Simulation summary

## rhombohedral Sn2Ge5Te7 (space group R-3m)
r²SCAN results
lattice constant a: 4.298 Å
lattice constant c: 73.96 Å
density: 6.290 g/cm³
mean distance to the nearest neighbour: 3.022 Å

## monoclinic aluminum antimonide (AlSb) (space group Cm)
GGA-PBEsol results
lattice constant a: 13.04 Å
lattice constant b: 3.193 Å
lattice constant c: 7.445 Å
density: 5.087 g/cm³
mean distance to the nearest neighbour: 2.747 Å
β of the conventional cell: 110.0 °
experimental value: AlSb (F-43m): density = 4218 kg/m³ (298 K)

## trigonal PbGe14Si (space group P3m1), at 1 GPa
r²SCAN results
lattice constant a: 4.022 Å
lattice constant c: 26.62 Å
density: 5.575 g/cm³
mean distance to the nearest neighbour: 2.452 Å
shortest distance from Pb to its first shell of neighbours: 2.611 Å
longest distance from Pb to its first shell of neighbours: 2.716 Å

## trigonal NaGeBiTe3 (space group P3m1)
HSE results
lattice constant a: 4.357 Å
lattice constant c: 11.26 Å
density: 6.165 g/cm³
mean distance to the nearest neighbour: 3.068 Å
shortest distance from Ge to its first shell of neighbours: 2.900 Å
longest distance from Ge to its first shell of neighbours: 3.189 Å

## PbN3Cl (space group P21/m)
r²SCAN results
lattice constant a: 5.419 Å
lattice constant b: 4.240 Å
lattice constant c: 7.591 Å
density: 5.520 g/cm³
mean distance to the nearest neighbour: 1.847 Å
β of the conventional cell: 100.9 °

## beta-PbO2 (space group P42/mnm)
r²SCAN results
lattice constant a: 4.993 Å
lattice constant c: 3.413 Å
density: 9.335 g/cm³
mean distance to the nearest neighbour: 2.170 Å
shortest distance from Pb to its first shell of neighbours: 2.170 Å
longest distance from Pb to its first shell of neighbours: 2.183 Å
experimental value: a = 4.946, c = 3.379 Å (rutile), density = 9.375 g/cm³ (plattnerite, given as specific gravity)

## rhombohedral In2Al5As4Sb3 (space group R3m)
r²SCAN results
lattice constant a: 4.246 Å
lattice constant c: 73.05 Å
density: 4.498 g/cm³
mean distance to the nearest neighbour: 2.541 Å
shortest distance from Sb to its first shell of neighbours: 2.630 Å
longest distance from Sb to its first shell of neighbours: 2.809 Å

## AuAgCu6In4 (space group P3m1)
r²SCAN results
lattice constant a: 4.445 Å
lattice constant c: 11.20 Å
density: 9.923 g/cm³
mean distance to the nearest neighbour: 2.641 Å